Task: estimate the DFT-r2SCAN result for an O atom (bonded to 1 In and 2 Ga; 3.02 Å from the defect) at an O vacancy (charge 0; the missing O was bonded to 1 In and 3 Ga; nearest metals Ga at 1.6 Å, Ga at 1.7 Å, Ga at 2.3 Å, In at 2.7 Å and Ga at 3.2 Å) in amorphous In-Ga oxide (In:Ga = 1:2) (remark: not checked against measurements; a learned potential made the glass; with the core hole its sign may differ).
Answer: initial-state O 1s binding-energy shift (relative to its element's mean in the defect-free film) -0.21 eV and initial-state O 1s binding-energy shift (relative to the same atom without the defect) -0.27 eV

Q: What does RPBE//r²SCAN+rVV10 give for the reaction O-Hf(C5H5)(NMe2)2* + H2O → O-Hf(C5H5)(NMe2)(OH)* + HNMe2 (co-reactant's ligand exchange; following O-H* + HfCp(NMe2)3 → O-Hf(C5H5)(NMe2)2* + HNMe2; the grafted Hf is bonded to one O of the surface) on a-Ta2O5 with 4.7 OH/nm² (1.27 nm² cell) (remark: r2SCAN+rVV10 missed its lab check on barriers; a higher saddle may lie on the way; a lower path may exist; one patch of a glass that a learned potential made; other bonds change too; the barrier may be largely the molecule's release from another site; the starting surface has a lower form)?
A: The reverse barrier (from the adsorbed products) is 0.46 eV.

Task: estimate the PBEsol on HSE06 geometries result for aluminum incorporated on the germanium sublattice in α-quartz germanium dioxide (charge 0, spin 1/2, about C1 symmetry, nucleus: Ge with 4 O at 1.72 to 1.75 Å, 3.97 Å from the atom with the most spin) (remark: HSE06, which gave the structure, may spread the hole too far).
Answer: quadrupole coupling eQVzz/h of ⁷³Ge 14.6 MHz and net spin on the atom (in its Voronoi cell) -0.001 electrons

Q: What does r²SCAN+rVV10 give for HCl/hydroxylated m-ZrO2(001), θ(HCl) = 3.7 nm⁻², bridging OH before adsorption 7.5 nm⁻² (1.07 nm² cell)?
A: The mean Bader charge before the modification (surface Zr bonded to 1 Cl of the added atoms) is 2.65 e, the mean Bader charge after the modification (surface Zr bonded to 1 Cl of the added atoms) is 2.68 e, the mean length of the intact back bonds to O before the modification (surface Zr bonded to 1 Cl of the added atoms) is 2.110 Å and the mean length of the intact back bonds to O after the modification (surface Zr bonded to 1 Cl of the added atoms) is 2.153 Å.

Task: estimate the DFT-r2SCAN result for V_P + H near the interface of In0.5Ga0.5As strained to the in-plane lattice of InP(001) (2.3 Å into the InP from interface 1) (remark: one site in one model; the same calculation in HSE06 missed its lab check).
Answer: transition level above valence band of In0.5Ga0.5As (+2/0) 0.02 eV

Task: estimate the r²SCAN+rVV10 result for the reaction O-VO(OiPr)2* → O-VO(OH)(OiPr)* + MeCH=CH2 (alkene elimination; following O-H* + VO(OiPr)3 → O-VO(OiPr)2* + iPrOH; the grafted V is bonded to one O of the surface) on α-cristobalite SiO2(101) with single silanols (one OH per surface Si) at 4.9 per nm² (1.63 nm² cell) (remark: not checked against measurements).
Answer: reaction energy (to the separated products) 1.28 eV, reaction energy (to the separated products, at the best site found) 1.03 eV, reaction energy (to the adsorbed products, before desorption) 0.77 eV and desorption energy of the gaseous product 0.51 eV

Q: What does HSE06 on r²SCAN geometries give for V_O at the a-type TED in hexagonal zinc oxide in P63mc (Burgers vector 1/3⟨11-20⟩, line along [0001], glide plane (1-100), core structure: 8 ring, one defect per 10.4 Å of line) (remark: the same calculation in r2SCAN missed its lab check in Si)?
A: The binding energy to the dislocation (positive if they attract, Fermi level 0.21 eV above the valence band) is 2.02 eV and the binding energy to the dislocation (positive if they attract, Fermi level 2.45 eV above the valence band) is 1.39 eV.

Task: estimate the LAK on r²SCAN geometries result for an O atom (bonded to 1 In, 1 Ga and 1 Zn; 3.80 Å from the defect) at an O vacancy (charge +2; the missing O was bonded to 1 In and 2 Ga; nearest metals Ga at 2.0 Å, In at 2.4 Å, Ga at 3.0 Å, Ga at 3.1 Å and Ga at 3.2 Å) in amorphous In-Ga-Zn oxide (In:Ga:Zn = 1:2:1) (remark: such values missed their lab check; a learned potential made the glass).
Answer: quadrupole coupling C_Q of ¹⁷O -4.32 MHz

Task: estimate the DFT-r2SCAN result for Cl on O's site in amorphous Ga-Zn oxide (Ga:Zn = 2:1) (Fermi level at the conduction band minimum, against ½Cl2 and ½O2) (remark: a learned potential made the glass; not checked against measurements; some of its traps are shallow in r2SCAN, and may ionise in a larger cell).
Answer: standard deviation over sites of the formation energy (charge -1) 0.46 eV

Task: estimate the HSE06 on r²SCAN+rVV10 geometries result for polar orthorhombic (space group No. 29) HfO2 co-substituted with Y (6.25% of cation sites) and Gd (6.25% of cation sites) plus compensating O-site vacancies (3.12% of O sites) (stress-free, one quasi-random Hf28Y2Gd2O62 cell, uniform polarization reversal through the tetragonal structure) (remark: not checked against measurements).
Answer: switching barrier 39.8 meV per formula unit

Q: What does TASK on r²SCAN geometries give for fluorine-doped Zn2SnO4 (P4122) with F substituting on 1.56% of O sites (7.7×10²⁰ cm⁻³) (periodic array of neutral dopants, site beside 3 Zn and 1 Sn, at the undoped r2SCAN lattice, site symmetry 1, no spin-orbit coupling) (remark: not checked against measurements; another form is close in energy, and other methods may prefer it)?
A: The Fermi level above the conduction band edge (undoped host with as many electrons in jellium) is 0.893 eV.

Task: estimate the r²SCAN molecular dynamics result for the recoil ejection of HfBr from the surface of Br-modified hydroxylated m-HfO2(-111) (2.3 terminal + 2.3 bridging OH/nm², 3.1 OH/nm² replaced by Br) (kick along the outward normal to the group HfBr as a whole with ligands that it shared with its neighbours, which has 5 Hf-O, 1 Hf-Br and 1 Br-Hf bonds to the surface and whose Hf lies 2.05 Å below the highest atom, 1.31 nm² cell at 0 K, one trajectory after a recoil of 23.82 eV, the departing fragment being the kicked atoms with any ligands that hung on them, less any that have broken away).
Answer: greatest force pulling the departing fragment back 7.78 eV/Å and rise of the departing fragment at the greatest force 2.82 Å

Q: What does DFT-HSE06 give for technetium incorporated on the magnesium sublattice in magnesium oxide (charge +3, spin 1, about D4h symmetry, nucleus: Tc with 6 O at 1.93 to 2.01 Å, part of the defect and with the most spin)?
A: The net spin on the atom (in its Voronoi cell) is 1.550 electrons, the net s spin on the atom (in its PAW sphere) is 0.007 electrons, the net p spin on the atom (in its PAW sphere) is 0.005 electrons, the net d spin on the atom (in its PAW sphere) is 1.505 electrons and the net f spin on the atom (in its PAW sphere) is 0.001 electrons.

Task: estimate the RPBE//rev-vdW-DF2 result for WO2Cl2* → WOCl2* + O* on Si-terminated tetragonal WSi2(112) with 14.5 preadsorbed Si atoms/nm² (1.24 nm² cell) (remark: the saddle has no imaginary mode on a rigid slab; the search may have missed a lower arrangement of the layer; the saddle is mainly another motion than the bond's breaking).
Answer: energy of the transition state relative to the gas-phase reactant -0.12 eV and energy of the transition state less that on the clean surface, both relative to the gas 0.16 eV

Q: What does RPBE//r²SCAN+rVV10 give for the etch step (*C)3Si• + Br2(g) → (*C)3SiBr + Br(g) (the dangling bond taking Br from Br2) on 4H-SiC(0001) surface with each topmost Si atom terminated by one H atom (0.98 nm² cell) (remark: not checked against measurements; on the hexagonally stacked one of this polytype's two terraces; without the halogen atom's spin-orbit coupling)?
A: The reaction energy (from the separated reactants to the separated products) is -1.37 eV and the reaction energy (from the separated reactants to the adsorbed products, before desorption) is -1.51 eV.

Q: What does rev-vdW-DF2 give for the reaction Co(iPr-amd)2(g) + 2 SiH3CH3(g) → CoSi2(s) + 2 CH3CH(CH3)NCCH2(g) + 2 CH3CN(g) + 2 C2H4(g) + 7 H2(g) (iPr-amd: N,N'-diisopropylacetamidinate) (remark: this method missed its lab check, putting depositions too far uphill)?
A: The electronic reaction energy is 6.29 eV, the reaction free energy with each gas at 1 bar (200 °C) is -1.85 eV, the reaction free energy with each gas at 1 bar (300 °C) is -3.26 eV and the reaction free energy with each gas at 1 bar (400 °C) is -4.68 eV.

Task: estimate the r²SCAN+rVV10 result for an unsupported 6-cation-layer ZrO2 (101) slab cleaved from the tetragonal P42/nmc phase (indexed on a 3.6 × 3.6 × 5.2 Å cell, bare, doped with 1 Be for Zr and 1 O vacancy per 45 Å² cell, dopants in the middle layers) (remark: not checked against measurements; the doped film is only metastable).
Answer: mean effective coordination number of Be 4.0, mean bond length of Be 1.692 Å, mean Bader charge of Be 1.74 e, shortest distance from Be to O vacancy 2.86 Å and mean change in the bond vectors far from the dopants 0.14 Å

Q: What does r²SCAN with a full core hole give for an O atom (neighbours Ga at 1.90 Å (which has 5 O), Ga at 1.99 Å (4 O), In at 2.13 Å (6 O), In at 2.43 Å (6 O); 2.79 Å from the defect) at an O vacancy (charge +2; the missing O was bonded to 1 In and 2 Ga; nearest metals Ga at 2.3 Å, Ga at 2.4 Å, In at 2.4 Å, Ga at 3.1 Å and Ga at 3.1 Å) in amorphous oxide of In and Ga in the atomic ratio 2:1 (1 eV broadening, energy scale calibrated to ZnO's measured peak) (remark: such values missed their lab check; a learned potential made the glass; the structure isn't a minimum in HSE06; includes a lasting rearrangement of the glass)?
A: The onset of the O K-edge absorption (where the cross-section reaches 0.25 Mb) is 531.44 eV, the centroid of the O K-edge absorption (over 528 to 548 eV) is 538.88 eV, the peak energy of the O K-edge absorption (1st of 4 peaks) is 532.6 eV, the peak energy of the O K-edge absorption (2nd of 4 peaks) is 534.5 eV, the peak energy of the O K-edge absorption (3rd of 4 peaks) is 540.5 eV and the peak energy of the O K-edge absorption (4th of 4 peaks) is 546.9 eV.

Task: estimate the RPBE ΔSCF on r²SCAN+rVV10 geometries result for an O atom (in OH; bonded to H, and to Pd of the surface; accepting an H bond from O) of reacted H2O2 (split into 2 × OH (on Pd)) on adsorbate-free Pd (111) facet (coverage 0.95 per nm²) (remark: not checked against measurements; other products may be lower).
Answer: core-level O 1s binding-energy shift (relative to O bonded to H and O in gaseous H2O2, after adding the adsorbate-free surface's work function) -6.22 eV

Task: estimate the PW6B95-D3(BJ)//ωB97X-D3(BJ) result for the protonolysis reaction IrCl3(g) + H2O2(g) → Ir(OOH)Cl2(g) + HCl(g) (remark: the same calculation in ωB97M-V missed its lab check on activation energies; the saddle lies below the separated products; strong spin-orbit coupling is left out).
Answer: activation enthalpy at 298 K (from separated reactants, triplet path) -21.3 kJ/mol

Q: What does HSE06 on r²SCAN+rVV10 geometries give for antipolar orthorhombic (Pbca) HfO2 with Ba on 6.25% of the cation sites and compensating vacancies on 3.12% of the O sites (clamped to the polar phase's (001) plane at 0% biaxial strain, in its own lowest orientation, one quasi-random Hf30Ba2O62 cell) (remark: not checked against measurements)?
A: The energy relative to the polar Pca21 film is -24.0 meV per formula unit.

Task: estimate the r²SCAN+rVV10 result for N-covered Ir(100) at a coverage of 3.4 N atoms/nm², starting from the clean surface (1.18 nm² cell) (remark: a rebuilt layer, which a real surface needn't reach; from a provisional projection).
Answer: mean ICOHP of the intact back bonds to Ir before the modification (surface Ir bonded to 1 N of the added atoms) -1.62 eV and mean ICOHP of the intact back bonds to Ir after the modification (surface Ir bonded to 1 N of the added atoms) -1.36 eV

Q: What does DFT-PBEsol give for B on Ge's site next to interstitial Li in diamond-cubic Ge in Fd-3m (at the measured lattice, charge 0, C3v symmetry) (remark: may depend on the cell's size and k-points)?
A: The bond length Li-B (at the defect) is 2.300 Å and the mean distance from B to 4 Ge neighbours (for the defect's B) is 2.177 Å.

Task: estimate the HISS result for La on Hf's site near the interface of monoclinic HfO2(001) on amorphous SiO2 (0.9 Å into the monoclinic HfO2 from interface 2, at a site bonded to 7 O) (remark: one site in one model; involves a charge at which the stack's own anions bond to each other; the same calculation in HSE06 missed its lab check).
Answer: effective correlation energy U (charge 0) 0.03 eV

Q: What does DFT-r2SCAN give for an O atom (bonded to 4 Ga; to 3 Ga without the defect; 3.81 Å from the defect) at an O vacancy holding two H (charge 0; as two H on metals; the missing O was bonded to 3 Ga; nearest metals Ga at 2.0 Å, Ga at 2.1 Å, Ga at 2.5 Å, Ga at 3.4 Å and In at 3.5 Å) in amorphous In-Ga oxide (In:Ga = 1:5) (remark: not checked against measurements; a learned potential made the glass; with the core hole its sign may differ)?
A: The initial-state O 1s binding-energy shift (relative to its element's mean in the defect-free film) is -0.23 eV and the initial-state O 1s binding-energy shift (relative to the same atom without the defect) is 0.51 eV.

Q: What does transition-state theory on HSE06-D3(BJ)//r²SCAN+rVV10 with a ωB97M-V cluster correction give for the reaction N-Zr(NH2)2(NMe2)* + NH3 → N-Zr(NH2)3* + HNMe2 (co-reactant's ligand exchange; following N-H* + Zr(NMe2)4 → N-Zr(NMe2)3* + HNMe2 and then N-Zr(NMe2)3* + NH3 → N-Zr(NH2)(NMe2)2* + HNMe2 and then N-Zr(NH2)(NMe2)2* + NH3 → N-Zr(NH2)2(NMe2)* + HNMe2; the grafted Zr is bonded to one N, one NH and one NH2 of the surface) on β-Si3N4(0001) with 6.0 NH2 and 6.0 NH per nm² (1.50 nm² cell) (remark: r2SCAN+rVV10 missed its lab check on barriers)?
A: The log10 of the rate constant of crossing the barrier in s⁻¹ (from the adsorbed state, 300 °C) is 5.6 and the log10 of the rate constant of crossing the barrier in s⁻¹ (from the adsorbed state, 400 °C) is 6.6.

Task: estimate the RPBE//rev-vdW-DF2 result for Ti(CH3)2Cp2 adsorbed on Si-terminated C54-TiSi2(111) precovered with 8.8 Cl per nm² (1.82 nm² cell) (remark: the same calculation in rev-vdW-DF2 missed its lab check on clean surfaces; the surface itself rearranges; the layer rearranges into a lower form than its reference; may include a further rebuilding of the surface).
Answer: adsorption energy (negative if bound) 0.71 eV

Task: estimate the DD-PBE0 on HSE06 geometries result for iridium incorporated on the gallium sublattice in gallium nitride (charge -1, spin 3/2, about C3v symmetry, nucleus: Ir with 4 N at 2.11 to 2.14 Å, part of the defect and with the most spin).
Answer: net spin on the atom (in its Voronoi cell) 1.967 electrons

Task: estimate the DFT-HSE06 result for an O vacancy with added N near the interface of amorphous SiO2 on amorphous InGaZnO4 (model 2) (0.5 Å into the amorphous InGaZnO4 from interface 1) (remark: one site in one model; includes a wider rearrangement of the stack; a lower structure may be missing; an unsure charge correction; not checked against measurements).
Answer: binding energy (positive if bound) relative to a free N atom (Fermi level at mid-gap of amorphous InGaZnO4) 3.51 eV

Task: estimate the ωB97X-D3(BJ) result for the gas-phase ligand exchange Ru(acac)2(CO)2 + Al(CH3)2Cl → Ru(acac)Cl(CO)2 + Al(acac)(CH3)2 (acac: acetylacetonate).
Answer: transition-state entropy at 298 K and 1 bar (relative to the separated reactants, singlet path, step 2 of 2) -218.5 J/(mol K) and zero-point contribution to the transition-state enthalpy (relative to the separated reactants, singlet path, step 2 of 2) 6.3 kJ/mol

Q: What does LAK on r²SCAN geometries give for an In atom (neighbours O at 2.05, 2.08, 2.09 and 2.13 Å; H at 2.33 Å; nearest metal Ga at 3.08 Å; 2.27 Å from the defect) at an O vacancy holding one H (charge 0; as H on metal; the missing O was bonded to 2 In and 1 Ga; nearest metals Ga at 1.8 Å, In at 2.3 Å, Zn at 2.9 Å, In at 3.0 Å and Ga at 3.1 Å) in reduced-density amorphous InGaZnO4 (ρ = 4.75 g cm⁻³) (remark: not checked against measurements; a learned potential made the glass; the isotropic part lacks core polarization; this form is never the stable one in HSE06)?
A: The isotropic ¹¹⁵In hyperfine coupling is 65.1 MHz, the principal ¹¹⁵In hyperfine value (smallest in size) is 63.4 MHz, the principal ¹¹⁵In hyperfine value (middle in size) is 64.0 MHz and the principal ¹¹⁵In hyperfine value (largest in size) is 67.9 MHz.

Q: What does r²SCAN on HSE06 geometries give for gallium incorporated on the aluminum sublattice neighboring magnesium incorporated on the aluminum sublattice in α-alumina (charge +1, spin 1, about C1 symmetry, nucleus: O with 3 Al at 1.86 to 2.04 Å, 6.17 Å from the atom with the most spin)?
A: The quadrupole coupling eQVzz/h of ¹⁷O is -9.17 MHz and the net spin on the atom (in its Voronoi cell) is 0.548 electrons.